First-principles data

Compound; Symmetry; System; Method; Remark; Result
perovskite SrTiO3 with 2 Y substituting for Sr and 1 Sr vacancy per 4 formula units; -; lowest arrangement found, stress-free, space group Pm, pseudocubic axes a ≤ b ≤ c; PBEsol; the same calculation in PBEsol on the r2SCAN+rVV10 structure missed its lab check; "a-axis high-frequency permittivity ε∞ 5.76; ε∞ (E ∥ b) 5.83; c-axis electronic dielectric constant 6.14"
low-density a-InGaZnO4 (ρ = 5.24 g/cm³); -; "O atom (bonded to 1 In, 1 Ga and 1 Zn; 3.54 Å from the defect) at interstitial H (charge +1; as a hydroxyl; nearest metals Zn at 2.5 Å, Zn at 2.6 Å, Zn at 2.6 Å, In at 2.7 Å and In at 3.2 Å)"; HSE06 on r2SCAN geometries; "such values missed their lab check; a learned potential made the glass; includes a lasting rearrangement of the glass"; ¹⁷O quadrupolar coupling constant C_Q 4.42 MHz
rhombohedral TiBaO3; -; As interstitial defect; r2SCAN with HSE06 band edges; "a lower state may be missing; an unsure finite-size correction"; "E_ZPL (electron capture, initial charge +5) 2.56 eV; E_rel (e⁻ capture at q = +5) 1.24 eV; mean phonon energy ħω for electron capture at q = +5 58 meV; Huang–Rhys factor (lower bound) for electron capture in the +5 charge state 21.5; classical electron capture barrier for charge state +5 0.35 eV; full width at half maximum of the emission band at 300 K for electron capture at charge +5 0.70 eV"
the aqueous cleavage of the Si-O bond of SiF3-OSi(OH)3 (a cluster model of SiO2) by water (helped by F⁻); -; 3 further explicit waters, etchant at 1 mol/L, associative path; ωB97M-V/C-PCM//B3LYP-D4; this method missed its lab check; "Gibbs free energy of association of the separated reactants into the reactant complex at 25 °C -2.6 kJ mol⁻¹; relative Gibbs free energy of TS1 (Si-O bond forming and 2 H transfers, 25 °C, separated reactants set to zero) 19.2 kJ mol⁻¹; Gibbs energy of the addition intermediate at 25 °C measured from the isolated reactants -31.0 kJ mol⁻¹; relative free energy of the product complex (PC) at 25 °C, with the sum of the isolated reactants set to zero -24.9 kJ mol⁻¹"
free pair of neutral fluorine and cesium atoms; -; lowest electronic state found, spin-unrestricted; scalar-relativistic r2SCAN; -; "⟨S²⟩ at 1.8 Å 0.00; ⟨S²⟩ at 2 Å 0.00"
OH-terminated a-SiO2, 4.1 OH/nm²; -; "etch step (*O)SiF3 + HF(g) + HF(g) → *OH + HF(g) + SiF4(g) (HF breaking the last Si-O back bond, with a second HF as the proton's relay; once the site has reacted with 1 HF), at a site where one Si atom starts bonded to F at 1.56, F at 1.57, F at 1.57, O at 1.59 Å, 1.45 nm² cell"; r2SCAN+rVV10; "one patch of a glass that a learned potential made; one site of one small amorphous model; the surface is metastable, as it has a lower form"; d(O–H) of the new bond in the product 0.97 Å
amorphous mixed oxide of indium, gallium and zinc in the atomic proportions 3:1:2; -; "Ga atom (bonded to 4 O; 3.55 Å from the defect) at an O vacancy holding one H (charge -1; as H on metal; the missing O was bonded to 3 In; nearest metals In at 1.5 Å, In at 2.2 Å, Ga at 2.5 Å, In at 2.7 Å and In at 3.5 Å)"; HSE06 on r2SCAN geometries; "such values missed their lab check; a learned potential made the glass; it may ionize in a larger cell; metals trap two of the electrons, and in HSE06 such forms are almost never as stable as charge +1; includes a lasting rearrangement of the glass"; NQCC C_Q for Ga-71 -11.1 MHz
gaseous Zn(EtCp)2; -; name: bis(ethylcyclopentadienyl)zinc; B2GP-PLYP-D3(BJ)//ωB97X-D3(BJ); not checked against measurements; "ionization energy without geometry relaxation 7.40 eV; ionization energy (adiabatic) 7.06 eV; adiabatic electron affinity (rearranged anion) 0.48 eV; anion vertical detachment energy (after anion rearrangement) 1.79 eV"
r-TiO2 (rutile phase); -; (110) film at +3% biaxial strain, space group Ima2, the ideal rutile cell's axes a ≤ b, single domain at 0 K and fixed strain; LDA; "the same calculation in r2SCAN+rVV10 missed its lab check; the cell is polar, so this may be a frozen ferroelectric's response; undoped rutile TiO2 comes out much too soft"; "effective out-of-plane k value over ±1 MV/cm 87.0; out-of-plane polarization change ΔP⊥ under an applied field of 1 MV/cm 7.61 μC/cm2; stored energy density at an out-of-plane field of 1 MV/cm 3.78 J/cm³"
B4-type AlN with 33.3% of its cation sites occupied by Sc, columnar dopant ordering along the c axis; -; stress-free, Al32Sc16N48 cell, uniform polarization reversal through the layered hexagonal structure; r²SCAN; not checked against measurements; "ferroelectric switching energy barrier 119.1 meV per formula unit; energy of the switched state relative to the initial state, with the dopant sites unchanged 0.0 meV per formula unit"
Ir; Fm-3m; in shear on (001) along [110], other stresses relaxed; PBEsol; "the same calculation in r2SCAN missed its lab check; in r2SCAN an instability sets in before the peak"; τ_ideal (true shear stress, first peak) 33.8 GPa
Ga2O3; C2/m; β-gallia-type structure, axes b < c < a, β = 104°, in compression along [100], other stresses relaxed; r²SCAN; -; minimum Christoffel stiffness over all directions and polarizations (8% strain in compression) 9.2 GPa
amorphous Si2N2O substrate exposing 1.7 NH2, 3.4 OH and 3.4 NH sites per square nanometer; -; reaction N-H* + SiCl4 → N-SiCl3* + HCl, 1.18 nm² cell; optB88-vdW//r2SCAN+rVV10; "r2SCAN+rVV10 missed its lab check on barriers; its edge-sharing tetrahedra may be unusually reactive; one patch of a glass that a learned potential made; the slab has a lower form"; "activation barrier from the adsorbed state 0.54 eV; transition-state energy referenced to the reactants at infinite separation -0.02 eV"
hydroxylated monoclinic ZrO2(-111), with 4.5 bridging OH per nm²; -; full inhibitor layer of aniline (bound by aniline + OH* → C6H6N* + H2O), 1.33 nm² cell, 2.3 molecules per nm²; rev-vdW-DF2//r2SCAN+rVV10; r2SCAN+rVV10 missed its lab check on layers' densities and losses; "reaction energy per molecule, averaged over the layer 0.07 eV; reaction energy for returning the most weakly bound molecule to the layer 0.05 eV"
amorphous HfO2 film surface with an areal OH density of 6.7/nm²; -; phenylphosphonic acid adsorbed, 1.19 nm² cell; r2SCAN+rVV10; "not checked against measurements; one patch of a glass that a learned potential made"; molecular E_ads, negative for exothermic adsorption -2.12 eV
Ga-Zn-O in the amorphous phase (Ga:Zn at. ratio 2:1); -; "Ga atom (bonded to 4 O; 3.79 Å from the defect) at an O vacancy (charge +2; the missing O was bonded to 2 Ga and 1 Zn; nearest metals Zn at 2.6 Å, Ga at 2.9 Å, Ga at 3.0 Å, Ga at 3.1 Å and Ga at 3.2 Å)"; LAK on r2SCAN geometries; "such values missed their lab check; a learned potential made the glass"; NQCC C_Q for Ga-71 -16.2 MHz
MoO2Cl* on Mo(321); -; -; detailed balance with unit sticking on rev-vdW-DF2; this method missed its lab check on binding energies; "lg(k_des/s⁻¹) at T = 200 °C -51.6; lg(k_des/s⁻¹) at T = 300 °C -39.3; lg(k_des/s⁻¹) at T = 400 °C -30.7"
Hf0.5Zr0.5O2, tetragonal, S.G. P42/nmc, cation sites 3.12% In and 3.12% Ta; -; stress-free, one quasi-random Hf15Zr15InTaO64 cell; HSE06; "not checked against measurements; the cell is held, and may deform if free"; mean optical dielectric constant 4.60
bare α-Al2O3(0001); -; "band of the antisymmetric C-H stretch of CH3 bonded to Si (the higher in wavenumber of 2 such; 3 modes per cell) at the reacting site after the step SiMe3(NMe2) → SiMe3* + NMe2*, 1.4 nm² cell"; PBEsol; "such values missed their lab check in r2SCAN+rVV10; the product may have lower forms"; intensity-weighted centroid of the harmonic frequencies 3074 1/cm
reaction ring-C6* → chain-C6* on Co/Si-terminated CoSi(100); -; chain-C6: a chain of bare carbon atoms, ring-C6: a ring of bare carbon atoms; harmonic transition-state theory on r2SCAN+rVV10//rev-vdW-DF2; "the same calculation in rev-vdW-DF2 missed its lab check on barriers; the surface itself rearranges; the barrier may be too low, as DFT didn't follow the whole path; the slab's lower magnetic state isn't used"; "log10 kf(200 °C) in s⁻¹ 7.5; log10 kf(300 °C) in s⁻¹ 8.6; log10 kf(400 °C) in s⁻¹ 9.3; log10 kr (s⁻¹) for the reverse reaction at 300 °C -2.2"
reaction of H2PO4⁻ with the SiGe oxide model cluster Ge(OH)3-OSiH3 in water that breaks the Ge–O bond; -; 3 further explicit waters, etchant at 1 mol/L, associative path; ωB97M-V/SMD//B3LYP-D4; this method missed its lab check; "activation free energy at 25 °C (largest rise from the reactants or any earlier minimum) 30.4 kJ mol⁻¹; common logarithm of the transition-state theory (TST) rate per bond per second in 1 molar etchant at 25 °C 7.5; log k2 (Eyring, per bond, k2 in M⁻¹ s⁻¹, 25 °C, infinite dilution) 7.5"
In-Zn-O in the amorphous phase (In:Zn at. ratio 1:3); -; "In atom (neighbours O at 2.14, 2.15, 2.16, 2.18, 2.39 and 2.46 Å; H at 2.13 Å; nearest metal Zn at 2.99 Å; 2.13 Å from the defect) at interstitial H (charge 0; as H on metal; nearest metals Zn at 1.7 Å, Zn at 1.9 Å, In at 2.1 Å, In at 2.7 Å and Zn at 3.1 Å)"; r²SCAN; "a learned potential made the glass; the structure isn't a minimum in HSE06; this method's Ga and In couplings were 30 to 70% too small in two measured radicals; the isotropic part lacks core polarization; this form is never the stable one in HSE06"; "¹¹⁵In Fermi contact hyperfine coupling -117 MHz; principal ¹¹⁵In hyperfine coupling constant of least magnitude -96.0 MHz; intermediate-magnitude principal value of the ¹¹⁵In hyperfine tensor -126 MHz; ¹¹⁵In HFCC (largest-magnitude principal component) -128 MHz"
CICO* on Ru(0001); -; -; rev-vdW-DF2; some starts fell apart, so it may be short-lived; "nearest surface Ru distance from adsorbate O 2.26 Å; O-C bond length of the adsorbed species 1.28 Å; C–C bond distance in the adsorbate 1.22 Å; C-I bond length of the adsorbed species 1.98 Å"
a 3-layer stack of BN in Ab Bc Ab stacking; -; sites lettered from the bottom, anions in capitals; r2SCAN+rVV10; not checked against measurements; "layer 2 character of the conduction-band minimum (bottom layer = 1) 66 %; layer 3 character of the conduction-band minimum (bottom layer = 1) 17 %"